| Crystal | Method | Remark | Energy barrier for the surface reaction from the adsorbed initial state [eV] |
|---|---|---|---|
| splitting of chemisorbed Ru(CH3CH) into a ruthenium adatom and adsorbed CH3CH on Ru(0001) | rev-vdW-DF2 | this method missed its lab check | 0.32 |